Calculated properties

At the r2SCAN level, LiNa₂RbH₄ (space group #63) shows an EFG V_zz (Rb) of 4.36 ×10²¹ V/m², a Rb-site field-gradient asymmetry parameter of 0.27, a magnitude of the Rb quadrupole coupling constant of 14.1 MHz, a position of the highest-frequency peak in the rubidium NQR spectrum of 7.11 MHz, an EFG V_zz (Na) of 0.045 ×10²¹ V/m² and a Na-site field-gradient asymmetry parameter of 0.51. According to r2SCAN, CaZnAsO₄F (space group #15) has a magnitude of the Zn quadrupole coupling constant of 7.58 MHz, a position of the highest-frequency peak in the zinc NQR spectrum of 2.06 MHz, an EFG V_zz (As) of 1.55 ×10²¹ V/m², an As-site field-gradient asymmetry parameter of 0.54, a magnitude of the As quadrupole coupling constant of 11.6 MHz and a position of the highest-frequency peak in the arsenic NQR spectrum of 6.10 MHz. According to r2SCAN, RuYLa₂Ba (space group #123) has an ε_1 at 633 nm of 2.3 and an imaginary relative permittivity (2nk) at 633 nm of 17. At the r2SCAN level, MnSc₂Ge₂ (space group #12) shows a formation enthalpy of -0.74 eV per atom.